Within BLYP, AgIn (P2_1/m) is found to have a density of states within about 0.2 eV of the Fermi energy of 0.306 states/eV per atom, a ⟨v_F⟩ of 10.68 10⁵ m/s, an isotropically averaged Drude plasma energy of 7.653 eV and a product of resistivity and electron mean free path, averaged over directions of 10.39 10⁻¹⁶ Ω m².

Within r2SCAN, I2Pb2S2Sn (C2/m) is found to have a formation energy per atom of -0.69 eV atom⁻¹.

O4ScTa (Pnc2) was studied in r2SCAN, where its formation energy per atom equals -3.47 eV atom⁻¹.

CdCu2GeSe3Te (Cm) (-1% uniaxial strain along [010]) was studied in vdW-DF3-opt2, where its calculated E_g equals 0.00 eV.

H2I4KRb (I422) was studied in r2SCAN+D3(BJ)-ATM, where its average volume per atom equals 35.4 Å³/atom.

Within EV93, BaCa3O4 (P63/mmc) is found to have a CBM effective mass of 0.86 m_e.

Pb2MgSnTe4 (R3m) (+2% biaxial strain in the (11-20) plane) was studied in r2SCAN, where its calculated minimum direct band gap equals 1.029 eV.

Experimentally, Ta4Al (phase not stated) has a formation enthalpy of -43.5 kJ/mol (298 K, Knudsen effusion mass spectrometry). Ta4Al (I4/m) was studied in PBEsol, where its formation energy per atom equals -0.03 eV atom⁻¹.

Within r2SCAN, Rh4ZnGe2 (P4/mmm) is found to have a formation energy per atom of -0.52 eV atom⁻¹.

WV3N4 (P3m1) was studied in r2SCAN, where its average volume per atom equals 10.9 Å³/atom.

Na2OPbTe (P4/mmm) was studied in SevenNet-0 (machine-learned potential), where its c44 equals 20.91 GPa, its ν (Hill average) equals 0.284, its isotropic aggregate V_P equals 3.696 km s⁻¹, its aggregate shear-wave velocity V_S equals 2.031 km s⁻¹ and its θ_D from elastic constants equals 238.2 K.

Within optPBE-vdW, CsRb2Au3Bi2 (R-3m) is found to have a formation energy per atom of -0.45 eV atom⁻¹.

Within PET-MAD-S 1.6 (machine-learned potential), AsCdCu (P6_3mc) is found to have a formation energy per atom of -0.05 eV atom⁻¹.

RhCu2Ga (P4/mmm) (+1% uniaxial strain along [110]) was studied in LDA, where its density of states within about 0.2 eV of the Fermi energy equals 0.225 states/eV per atom, its ⟨v_F⟩ equals 6.720 10⁵ m/s, its strain energy E_s equals 0.982 meV per atom and its longitudinal stress in uniaxial tension (+) or compression (−) equals 2.533 GPa.

La3Se2SF3 (R32) (on the lattice of Y3Se2SF3) was studied in DSH+SOC, where its calculated E_g equals 2.16 eV.

HfIn8Ta3 (I4/mmm) was studied in LDA, where its calculated E_g equals 0.00 eV.

Within rVV10, Ga3InSSe2Te (Cm) is found to have a formation energy per atom of -0.50 eV atom⁻¹.

GePdSe4 (P2/m) was studied in r2SCAN+rVV10, where its average volume per atom equals 22.6 Å³/atom.

AuCaLaPd (F-43m) was studied in MACE-MPA-0 (machine-learned potential), where its Hill-averaged shear modulus G_H equals 18.78 GPa, its Young's modulus (Voigt–Reuss–Hill average) equals 50.72 GPa, its c11 equals 90.96 GPa, its c12 equals 39.37 GPa, its c44 equals 15.15 GPa and its ν (Hill average) equals 0.351.

Fe2CoGa (F-43m) was studied in HSE06, where its formation energy per atom equals -0.13 eV atom⁻¹.

Fr4Sb2Zn (R-3m) was studied in r2SCAN+SOC, where its average volume per atom equals 55.3 Å³/atom.

Within PET-MAD-S 1.6 (machine-learned potential), CdCs2MgSe6Y2 (Amm2) is found to have a bulk modulus B_0 of 24 GPa.

AlInMgO4 (R3m) (+1% uniaxial strain along [0001]) was studied in HSE06, where its calculated E_g equals 4.27 eV.

Within HSE12s, Hf4N (Cmmm) (on the lattice of Ti4N) is found to have a density of states within about 0.2 eV of the Fermi energy of 0.318 states/eV per atom.